MgCu2SnSe3Te (Cm, monoclinic) by N12 => lowest zone-center optical phonon frequency (negative if imaginary) 53.03 cm^-1
Ba2ScO3Cl (P4/nmm, tetragonal) by LMBJ => average electron effective mass 0.86 m₀
rock-salt scandium nitride, uniaxial [111] strain of +1.5% by HSEsol => theoretical minimum direct band gap 1.827 eV, energy difference ΔE with respect to the unstrained lattice 3.365 meV atom⁻¹, σ (uniaxial, tension positive) 6.686 GPa [expt.: unstrained ScN (rock-salt, Fm-3m): smallest direct gap = 2.1 eV]
Ti2NbIr (Ama2) by r2SCAN meta-GGA => electron-phonon coupling strength λ 0.865, electronic MFP λ_e (T = 300 K) 1.879 nm
YPt2Al (P63/mmc, hexagonal) by PET-OMat-S (machine-learned potential) => ΔE_f -1.19 eV per atom
ordered Mg0.2Zn0.8Te (I-4, tetragonal) by r2SCAN meta-GGA => relative permittivity ε_r (electronic contribution, averaged over directions) 7.151, static refractive index n(0) averaged over directions 2.674, linear birefringence (e-ray index minus o-ray index) -0.001
BaHfRuAs2 (I-4m2, tetragonal), in the unit cell of BaTaRuAs2 by GGA-PBEsol => c-axis resistivity scaling figure of merit (ρ_0λ) 63.55 10⁻¹⁶ Ω m²
Nb5Pb (Cmmm, orthorhombic) by PET-OMAD-S (machine-learned potential) => lowest zone-center optical phonon frequency (negative if imaginary) 75.71 cm^-1